Computed values

Within r2SCAN+rVV10, Fm-3m HfO2(111), distorted by relaxation, on I41/amd Mo2N(001) (remark: it rests on a soft mode; an idealized interface; this method failed its lab check) is found to have a relaxed-ion inverse interface capacitance of -0.2 m²/F and a relaxed-ion interfacial contribution to the equivalent oxide thickness of -0.1 angstrom.
cubic Ir(111) with a tetragonal ZrO2(101) overlayer was studied in r2SCAN+rVV10 (remark: it rests on a soft mode; an idealized interface; this method failed its lab check), where its relaxed-ion inverse interface capacitance equals 0.6 m²/F and its relaxed-ion interfacial contribution to the equivalent oxide thickness equals 0.2 angstrom.
fcc Pt(100) with a hexagonal BeO(10-10) overlayer was studied in r2SCAN+rVV10 (remark: an idealized interface; this method failed its lab check), where its relaxed-ion inverse interface capacitance equals -1.0 m²/F and its relaxed-ion interfacial contribution to the equivalent oxide thickness equals -0.3 angstrom.
Within r2SCAN+rVV10, fcc Rh(111) with a tetragonal ZrO2(101) overlayer (remark: it rests on a soft mode; an idealized interface; this method failed its lab check) is found to have a relaxed-ion inverse interface capacitance of 0.4 m²/F and a relaxed-ion interfacial contribution to the equivalent oxide thickness of 0.1 angstrom.